DFT results

r2SCAN shifted to the HSE06 gap predicts that CsNa2TlF6 (R3, No. 146) has an absorption threshold for vertical transitions at α = 1 μm⁻¹ of 5.52 eV, a computed absorption onset energy minus bandgap of 0.20 eV, an absorption threshold for vertical transitions at α = 10 μm⁻¹ of 6.11 eV, a 589 nm absorption coefficient due to k-conserving transitions of 0.00 per μm and an ideal solar cell efficiency for a 0.5 μm thick absorber with direct absorption only of 0.0 %.